First-principles data

monoclinic hafnium dioxide (P2_1/c), B interstitial (B_i), μ_tot(q = +1) = 0 μB, μ_tot(q = 0) = 1 μB; HISS (remark: one charge is never the lowest (negative U); from an extrapolated curve; such values missed their lab check); Franck–Condon energy EFC in final charge state 0, from the ground-state geometry of initial charge state +1: 1.15 eV; SHR in charge state 0, from the geometry of charge state +1: 26